DFT results

compound; system; functional; remark; vacancy-mechanism activation energy referenced to Ti self-diffusion, ΔEm − Eb with Eb positive for attraction [eV]
Na_Ti substitutional defect in amorphous Ti42Si8N50; average over sites; r²SCAN; "not checked against measurements; a learned potential made the glass; other atoms move most in some hops; some hops don't start from their lowest state; only 2 sites gave a value; sites were chosen for an easy hop of the host's atom"; -0.21
Si_Ti substitutional defect in amorphous Ti42C17N41; average over sites; r²SCAN; "not checked against measurements; a learned potential made the glass; some hops end in hardly any well; some hops differ from the host atom's; sites were chosen for an easy hop of the host's atom"; -0.39
Sn_Ti substitutional defect in amorphous TiSi; average over sites; PBEsol on r2SCAN geometries; "not checked against measurements; a learned potential made the glass; other atoms move most in some hops; some hops end in hardly any well; some hops differ from the host atom's; sites were chosen for an easy hop of the host's atom"; -0.56
Zn_Ti substitutional defect in amorphous Ti42C17N41; average over sites; RPBE on r2SCAN geometries; "not checked against measurements; a learned potential made the glass; some hops end in hardly any well; other atoms move most in some hops; some hops differ from the host atom's; sites were chosen for an easy hop of the host's atom"; -1.31
Ir on Ti's site in amorphous Ru50Ti50; mean over sites; RPBE on r2SCAN geometries; "the same calculation in r2SCAN missed its lab check; a learned potential made the glass; only 1 site gave a value; sites were chosen for an easy hop of the host's atom"; 0.39
Al_Ti substitutional defect in amorphous Ru50Ti50; average over sites; PBEsol on r2SCAN geometries; "the same calculation in r2SCAN missed its lab check; a learned potential made the glass; only 1 site gave a value; sites were chosen for an easy hop of the host's atom"; 0.09
Cu on Ti's site in amorphous TiSi; mean over sites; RPBE on r2SCAN geometries; "not checked against measurements; a learned potential made the glass; other atoms move most in some hops; some hops differ from the host atom's; sites were chosen for an easy hop of the host's atom"; -0.61